First-principles data

hawleyite (cadmium sulfide) was studied in HSE06@PBE, where its calculated smallest direct gap equals 1.909 eV. When it is measured, the band gap is 2.4 eV (zincblende, 300 K, direct).
Pt4B3 [C2/c] was studied in PBEsol, where its mean distance from the Pt site to its 5 nearest neighbours equals 2.281 Å.
Within PBE+D3(BJ), Cd2AsI [R3m] (remark: without LO-TO splitting) is found to have a highest zone-center phonon of 207 cm-1.
Within SevenNet-l3i5 (machine-learned potential), Ga4AsBi3 [Amm2] is found to have a lowest optical phonon at the zone centre (negative if imaginary) of 28.80 cm⁻¹.